Simulation summary

crystal	space group	system	theory	remark	result
Rh$_{4}$AuMg$_{3}$	P4/mmm, no. 123	-	r2SCAN meta-GGA	-	volume per atom 15.0 Å^3/atom
KMoOsO$_{6}$	P312, no. 149	-	r2SCAN meta-GGA	-	threshold energy for strong absorption (10 per micrometer) 1.751 eV; optical reflectance for 589 nm light 23.87 %; optical constant n at 589 nm 2.053; optical constant k at λ = 589 nm 1.211; optical constant n at 193 nm 2.111; optical constant k at λ = 193 nm 0.629
MgMnCoPt	P$\bar{4}$3m, no. 215	-	HSE12	doubtful: it includes the strain energy of another functional's geometry	energy relative to the F$\bar{4}$3m ordering 81.09 meV per atom
Ca$_{3}$In$_{3}$Sn$_{2}$VO$_{14}$	P321, no. 150	-	r2SCAN meta-GGA	-	volume per atom 14.3 Å^3/atom
V$_{3}$Fe$_{4}$	I4/mmm, no. 139	-1% biaxial strain in the (001) plane	DFT (PBEsol)	doubtful	strain component in the direction normal to (001) 0.880 %
Fe$_{6}$InGaB	P$\bar{6}$, no. 174	spins ferromagnetic	DFT-LDA	-	net magnetization 1.45 μ_B/atom
Cs$_{2}$IrBr$_{5}$	P4/mmm, no. 123	-	HSE12s	-	net magnetization 0.00 μ_B/atom
V$_{4}$CrIr$_{5}$	P4/mmm, no. 123	-	TM	-	density of states N(E) averaged over approximately E$_{F}$ ± 0.2 eV 1.056 states/eV per atom
Ti$_{4}$ZrC$_{2}$Se	P$\bar{6}$m2, no. 187	-	r2SCAN meta-GGA	-	ΔE$_{f}$ -0.88 eV atom⁻¹
C$_{14}$H$_{4}$S$_{12}$	P$\bar{1}$, no. 2	-	HSE06+D3	-	computed band gap 2.13 eV
MnFeNi$_{4}$Ga$_{2}$	P4/mmm, no. 123	+3% uniaxial strain along [001]	AM05	-	net magnetization 0.94 μ_B/atom
K$_{2}$Na$_{2}$PoS	P4/nmm, no. 129	-	r2SCAN meta-GGA	-	effective mass of electrons 0.24 mₑ
Ir7In	Fm-3m	-	PET-OMAD-S (machine-learned potential)	without LO-TO splitting	highest Γ-point phonon frequency 232 1/cm
Ir$_{3}$P$_{2}$	P$\bar{4}$m2, no. 115	-	vdW-DF-cx	-	density of states N(E) averaged over approximately E$_{F}$ ± 0.2 eV 0.634 states/eV per atom
ScB$_{2}$N$_{3}$	P6$_{3}$/m, no. 176	-	r²SCAN+SOC	-	effective mass of electrons 0.44 mₑ
Ba$_{6}$SSe$_{3}$Te$_{2}$	C2/m, no. 12	-2.4% biaxial strain in the (100) plane	HSE06 hybrid DFT	-	computed band gap 2.37 eV
RhCu	I4$_{1}$/amd, no. 141	-	MACE-MPA-0 (machine-learned potential)	-	volume per atom 13.1 Å^3/atom
Pd$_{2}$Cu$_{3}$In$_{2}$	C2/m, no. 12	on the lattice of Pd2Au3In2	DFT-LDA	-	density of states N(E) averaged over approximately E$_{F}$ ± 0.2 eV 0.329 states/eV per atom
NaLiGeTeO$_{6}$	R3, no. 146	+1% biaxial strain in the (0001) plane	GW (G0W0@r²SCAN)	-	computed smallest direct gap 6.267 eV
rhombohedral Ba$_{2}$BiTaO$_{6}$	-	at 4 GPa	r2SCAN meta-GGA	-	volume per atom 15.4 Å^3/atom
ordered MnRu$_{2}$Si$_{0.5}$Ge$_{0.5}$	P4/mmm, no. 123	-	MS0	doubtful: it includes the strain energy of another functional's geometry	ΔE$_{f}$ -0.47 eV atom⁻¹
YAlPAs	Cm, no. 8	-	DFT (PBEsol)	doubtful: the gap is so narrow that the bands may be crossed or inverted	computed band gap 0.09 eV
PbSiCSn	Pmm2, no. 25	-	MACE-MPA-0 (machine-learned potential)	-	volume per atom 22.3 Å^3/atom
SrBiFeSnO$_{6}$	R3, no. 146	on the lattice of SrBiFeTiO6	MS2	-	net magnetization 0.10 μ_B/atom